Ge11Si in R3, Si_i[0] center, 48-atom supercell / r²SCAN / largest shift of a host atom: 0.100 Å
CoNi3Si8 in Cmmm, Si_i[0] center, 24-atom supercell / r²SCAN / largest shift of a host atom: 0.269 Å
MnBi2Se4 in I41/amd, H_i[0] center, 28-atom supercell / PBEsol / largest shift of a host atom: 0.189 Å
MgHfPt2Bi2 in Fdd2, Hf_i[0] center, 24-atom supercell / r²SCAN / largest shift of a host atom: 0.238 Å
BaTa5O8 in P4/m, N_i[0] center, 28-atom supercell / r²SCAN / largest shift of a host atom: 0.125 Å
MgY4Te5 in I4/m, neutral B interstitial, 30-atom cell / r²SCAN / largest shift of a host atom: 1.391 Å
SrCa2Pt in Pnma, neutral O interstitial, 32-atom cell / r²SCAN / largest shift of a host atom: 0.368 Å
BaMg4In8 in C2/m, H_i[0] center, 26-atom supercell / r²SCAN / largest shift of a host atom: 0.159 Å
YRu6As4 in P-6m2, Y_i[0] center, 33-atom supercell / r²SCAN / largest shift of a host atom: 1.221 Å
La3Y2Sn3 in P63/mcm, Y_i[0] center, 32-atom supercell / r²SCAN / largest shift of a host atom: 2.100 Å
In2GaBAs4 in Pmm2, O_i[0] center, 32-atom supercell / r²SCAN / largest shift of a host atom: 0.843 Å
K2FeO6I in Fm-3m, neutral He interstitial, 40-atom cell / r²SCAN (remark: not the ground state) / largest shift of a host atom: 0.151 Å